First-principles data

formula; symmetry; case; functional; result; expt.
CuFeInO4; Cm, No. 8; -; r2SCAN+U; cell volume per atom 11.7 A^3/atom; -
LiCu3Mn5O12; I212121, No. 24; -; DFT-HSE06; formation energy per atom -1.45 eV atom⁻¹; -
Ga5Ge2Bi; R-3m, No. 166; -; DFT-r2SCAN; "theoretical density 5.73 g cm⁻³; energy relative to the most stable decomposition products 48 meV atom⁻¹"; -
ZnGaPO; P21/c, No. 14; -; r2SCAN+rVV10; magnetization M 0.00 μB/atom; -
Li2WTcO6; R3, No. 146; -; r2SCAN+U; "theoretical density 6.00 g cm⁻³; energy relative to the most stable decomposition products 85 meV atom⁻¹"; -
NiRuO3(OH); Pm, No. 6; -; r2SCAN+U; calculated band-gap energy 0.00 eV; -
Sc2SnO4; Pnma, No. 62; -; r2SCAN+rVV10; magnetization M 0.00 μB/atom; -
La11CoNiSb10Te; P1, No. 1; double counting: fixed, bands: r2scan, kelvin: 600; r2SCAN+DMFT at 600 K with a fixed double counting, paramagnetic; "calculated paramagnetic-phase band gap from dynamical mean-field theory 0.0 eV; largest screened local moment along one axis from paramagnetic DMFT 1.28 Bohr magnetons; largest DMFT instantaneous on-site magnetic moment (z component) 1.67 Bohr magnetons"; -
Ta4Ge; R-3m, No. 166; -; DFT-r2SCAN; "theoretical density 15.13 g cm⁻³; energy relative to the most stable decomposition products 268 meV atom⁻¹; energy of cohesion 7.14 eV atom⁻¹; Fermi-level density of states 0.72 per eV per atom"; -
CuZrO3; P-1, No. 2; -; DFT-r2SCAN; cell volume per atom 13.2 A^3/atom; -
Cd3P2; R-3, No. 148; -; DFT-r2SCAN; formation energy per atom -0.08 eV atom⁻¹; Cd3P2 (P42/nmc): formation enthalpy -100.9 kJ/mol (298 K)
Y4CoSi2; Pm, No. 6; -; DFT-r2SCAN; formation energy per atom -0.59 eV atom⁻¹; -